DFT results

With r2SCAN meta-GGA, we obtain for Mg₃Cd₂BeZn₂S₈ (Cmm2) an average distance d_avg from Be to the 4 nearest atoms of 2.153 Å.